InScYN3 [P3m1] was studied in r2SCAN meta-GGA, where its elastic constant C13 equals 93.52 GPa, its elastic constant C33 equals 358.0 GPa, its elastic constant C44 equals 93.03 GPa, its Poisson's ratio (Hill average) equals 0.254, its longitudinal speed of sound in a polycrystal equals 7.293 km/s and its transverse speed of sound in a polycrystal equals 4.188 km/s.